DFT results

HSE06 predicts that Hg on Hf's site in monoclinic HfO2 (P21/c) (net spin 1 μB at charge -1 and 0 μB at charge -2) (remark: the host also self-traps holes; such values missed their lab check) has an emission width at 0 K (hole capture at charge -2) of 0.41 eV.